Computed values

According to r²SCAN+rVV10, CsUSe3 in Pm-3m has a magnetization M of 0.00 μ_B/atom. At the DFT-r2SCAN level, CaMgNbO₄F in C2/c shows an energy above the convex hull of 61 meV per atom, a cohesive energy of 6.05 eV/atom and a theoretical density of 3.75 g cm⁻³. According to DFT-r2SCAN, Mg4CdS5 in I-4m2 has an energy above the convex hull of 27 meV per atom, a cohesive energy of 3.75 eV/atom and a theoretical density of 2.65 g cm⁻³. According to DFT-r2SCAN, La₄O₃N in Pm3̄m has a bare Drude plasma energy of 5.57 eV, a lowest bulk plasmon energy of 2.56 eV, a width of the transparent region above the plasmon frequency of 0.00 eV, a plasmonic FOM (−Re ε/Im ε) at 633 nm of 2.4, an opaque-surface solar absorptance α_sol of 31 % and a daylight transmittance of a 10 nm film of 82 %.